At the the Bethe-Salpeter equation for an X-ray absorption spectrum (on r²SCAN's bands) level, protactinium pentachloride (space group C2/c, #15) (remark: at one of Cl's 3 sites) shows a σ_abs at the first Cl K-edge XAS peak (BSE) of 0.13 Mb. At the the Bethe-Salpeter equation for an X-ray absorption spectrum (on r²SCAN's bands) level, LuBi2O4Cl (space group P4/mmm) shows a σ_abs at the first Cl K-edge XAS peak (BSE) of 0.23 Mb. According to the Bethe-Salpeter equation for an X-ray absorption spectrum (on r²SCAN's bands), WCl4 (space group C2/m) (remark: at one of Cl's 3 sites) has a σ_abs at the first Cl K-edge XAS peak (BSE) of 0.11 Mb.